Within DFT-PBE, TiNbAlC (P-3m1) (+1.5% (0001) biaxial strain, out-of-plane dimension fixed) is found to have a density of states within about 0.2 eV of the Fermi energy of 0.329 states/eV per atom, an energy relative to the unstrained structure of 7.517 meV atom⁻¹ and a half-trace of the in-plane stress tensor (compression negative) of 5.529 GPa.

ordered PtGe<sub>0.25</sub>Si<sub>0.75</sub> (Pm) (uniaxial strain ∥ [100]: +1%) was studied in DFT-PBEsol, where its density of states within about 0.2 eV of the Fermi energy equals 0.236 states/eV per atom, its energy relative to the unstrained structure equals 0.817 meV atom⁻¹ and its uniaxial stress (+ tensile, − compressive) equals 1.693 GPa.

Within DFT (r2SCAN), ThCo<sub>2</sub>H<sub>2</sub> (P6/mmm) is found to have a density of states within about 0.2 eV of the Fermi energy of 0.670 states/eV per atom.

Within DFT-PBEsol, Pt<sub>5</sub>Rh<sub>3</sub> (I4/mmm) (+1% (001) biaxial strain, out-of-plane dimension fixed) is found to have a density of states within about 0.2 eV of the Fermi energy of 1.798 states/eV per atom, an energy relative to the unstrained structure of 5.661 meV atom⁻¹ and a half-trace of the in-plane stress tensor (compression negative) of 5.973 GPa.

Within DFT-PBE, FeCoPd<sub>2</sub> (Fm-3m) (in the FeCoMn<sub>2</sub> lattice) is found to have a density of states within about 0.2 eV of the Fermi energy of 1.363 states/eV per atom, a mean Fermi velocity ⟨v<sub>F</sub>⟩ of 2.617 10⁵ m/s, a spin polarization near the Fermi level of -60.65 % and a largest local spin magnetic moment μ<sub>spin</sub> of 2.761 μ_B.

Within DFT-PBEsol, TiNbRu2 (P4/mmm) is found to have a density of states within about 0.2 eV of the Fermi energy of 0.902 states/eV per atom and a mean Fermi velocity ⟨v<sub>F</sub>⟩ of 3.408 10⁵ m/s.

Within DFT-PBEsol, an ultrathin sheet of FeCrO<sub>4</sub> (ΔL/L<sub>0</sub> = +3% along the in-plane direction orthogonal to a shortest lattice vector, other dimensions clamped) is found to have a density of states within about 0.2 eV of the Fermi energy of 0.992 states/eV per atom, a spin polarization near the Fermi level of -20.97 %, a largest local spin magnetic moment μ<sub>spin</sub> of 1.995 μ_B, an energy relative to the unstrained structure of 7.164 meV atom⁻¹ and a uniaxial stress as force per unit width (positive for tension) of 3.610 N/m.

Within DFT-PBEsol, In (Im-3m) (started as bcc) is found to have a density of states within about 0.2 eV of the Fermi energy of 0.454 states/eV per atom, a mean Fermi velocity ⟨v<sub>F</sub>⟩ of 15.36 10⁵ m/s, an elastic tensor component C<sub>11</sub> of 42.16 GPa, an elastic tensor component C<sub>12</sub> of 44.98 GPa and an elastic tensor component C<sub>44</sub> of 12.10 GPa.

Mn6RuPd (P-6m2) was studied in DFT (LDA), where its density of states within about 0.2 eV of the Fermi energy equals 1.089 states/eV per atom.

NbVN<sub>2</sub> (P3m1) (ε<sub>biax</sub> = -0.5% in the (0001) plane) was studied in DFT-PBE, where its density of states within about 0.2 eV of the Fermi energy equals 0.380 states/eV per atom, its energy relative to the unstrained structure equals 1.078 meV atom⁻¹ and its half-trace of the in-plane stress tensor (compression negative) equals -3.312 GPa.

Ca2AsVO6 (I4/m) (on the lattice of Ca2SbVO6) was studied in DFT (LDA), where its density of states within about 0.2 eV of the Fermi energy equals 0.512 states/eV per atom, its spin polarization near the Fermi level equals 77.87 % and its largest local spin magnetic moment μ<sub>spin</sub> equals 1.651 μ_B.

Mn<sub>3</sub>NiN (Pm-3m) (uniaxial strain ∥ [001]: +0.75%) was studied in DFT-PBE, where its density of states within about 0.2 eV of the Fermi energy equals 0.973 states/eV per atom, its spin polarization near the Fermi level equals -1.80 % and its largest local spin magnetic moment μ<sub>spin</sub> equals 2.299 μ_B.

Within WC, rock-salt AgF (Fm-3m) (remark: doubtful) is found to have a density of states within about 0.2 eV of the Fermi energy of 0.192 states/eV per atom.

Within DFT-PBE, W<sub>2</sub>CoNi (Fm-3m) (6 GPa) (remark: doubtful) is found to have a density of states within about 0.2 eV of the Fermi energy of 1.517 states/eV per atom and a mean Fermi velocity ⟨v<sub>F</sub>⟩ of 2.933 10⁵ m/s.

Bi<sub>3</sub>AsSe<sub>2</sub>S (Cm) (8 GPa) was studied in DFT-PBEsol, where its density of states within about 0.2 eV of the Fermi energy equals 0.485 states/eV per atom.

InBi (P4/nmm) (uniaxial strain ∥ [001]: -2.4%) was studied in DFT-PBEsol (remark: doubtful), where its density of states within about 0.2 eV of the Fermi energy equals 0.320 states/eV per atom.

In the lab, Fe3Pt (Pm-3m) shows an ordered moment of 2.7 μB (ordered fcc, for Fe). Within DFT-PBE, L12 Fe3Pt (Pm-3m) is found to have a density of states within about 0.2 eV of the Fermi energy of 1.126 states/eV per atom, a mean Fermi velocity ⟨v<sub>F</sub>⟩ of 3.178 10⁵ m/s, a spin polarization near the Fermi level of -44.40 % and a largest local spin magnetic moment μ<sub>spin</sub> of 2.676 μ_B.

Y<sub>2</sub>Hf<sub>3</sub>C<sub>4</sub>P (R3m) was studied in DFT (LDA), where its density of states within about 0.2 eV of the Fermi energy equals 0.279 states/eV per atom.

Within DFT (r2SCAN), GdMn<sub>2</sub>AlAs (I4mm) is found to have a density of states within about 0.2 eV of the Fermi energy of 0.632 states/eV per atom, a spin polarization near the Fermi level of -29.35 % and a largest local spin magnetic moment μ<sub>spin</sub> of 6.755 μ_B.

Within DFT (r2SCAN), K<sub>2</sub>Au<sub>3</sub> (Immm) is found to have a density of states within about 0.2 eV of the Fermi energy of 0.197 states/eV per atom.

ordered Si<sub>1.5</sub>Ge<sub>0.5</sub>C (P3m1) was studied in DFT (LDA), where its density of states within about 0.2 eV of the Fermi energy equals 0.204 states/eV per atom.

hcp Re (P6<sub>3</sub>/mmc) was studied in DFT-PBEsol, where its density of states within about 0.2 eV of the Fermi energy equals 0.846 states/eV per atom and its mean Fermi velocity ⟨v<sub>F</sub>⟩ equals 5.542 10⁵ m/s.

Cu2MnGaSe4 (I-4) was studied in DFT-PBE, where its density of states within about 0.2 eV of the Fermi energy equals 0.344 states/eV per atom, its spin polarization near the Fermi level equals 99.34 % and its largest local spin magnetic moment μ<sub>spin</sub> equals 3.930 μ_B.

NdZn<sub>2</sub>Si<sub>2</sub> (I4/mmm) (2 GPa) was studied in DFT-PBEsol, where its density of states within about 0.2 eV of the Fermi energy equals 1.453 states/eV per atom, its spin polarization near the Fermi level equals 69.33 % and its largest local spin magnetic moment μ<sub>spin</sub> equals 3.101 μ_B.